First-principles data

formula & space group & case & theory & result \\
\hline
ordered In0.5Al0.5As(11-20) & #156 & 8.3 Å film & LDA & computed direct band gap 1.432 eV \\
La2Pt4Zn3Al & #115 & neutral Zn vacancy (5-fold site), 30-atom cell, from the pure elements & r2SCAN & formation energy E_f 1.1 eV \\